[HSE] InScGe2O7 (C2/m): calculated E_g^dir = 4.782 eV, median of the optical transition energies = 10.72 eV
[TASK] NiPt2Ti3Si3 (P3m1): calculated E_g^dir = 1.524 eV